Computed values

formula  symmetry  system  theory  remark  result
BaLa₂PtO₅  P4/mbm, tetragonal  platinum vacancy (V_Pt), defect formation energy minimized over growth conditions  r2SCAN with HSE06 band edges  further charges may be stable  formation energy E_f of the defect with charge +2 for a Fermi level at the top of the valence band 2.71 eV; formation energy E_f of the defect with charge 0 for a Fermi level at the top of the valence band 3.04 eV; formation energy E_f of the defect with charge -1 for a Fermi level at the top of the valence band 3.14 eV; formation energy E_f of the defect with charge -2 for a Fermi level at the top of the valence band 3.70 eV
CaFe2O4-type calcium gallate (001) surface  -  O termination above O and 2 Ga, from the bulk band edges  HSE06  -  electron affinity (EA) 1.2 eV
RbAlSiO4  Pna21  F on O's site, site 4a at 0.01 0.41 0.52, in the growth that favours it most  r2SCAN with HSE06 band edges  -  formation energy E_f of the defect with charge +1 for a Fermi level at the top of the valence band -2.84 eV; formation energy E_f of the defect with charge 0 for a Fermi level at the top of the valence band 2.28 eV; formation energy E_f of the defect with charge -1 for a Fermi level at the top of the valence band 7.49 eV
hexagonal perovskite Ba₅Ta₄O₁₅  -  barium vacancy hopping, ion charge: 2, path: the easiest  HSE06 on a learned potential's paths  -  Em 0.99 eV